Compound, Symmetry, Case, Functional, Remark, N(E) within ~0.4 eV of EF [states/eV per atom]
Nb4MoSi3C8, P3m1, +1.6% biaxial strain in the (0001) plane, DFT-PBEsol, "doubtful: the average over energy may be far from the value at the Fermi level itself, and can even change the other way", 0.461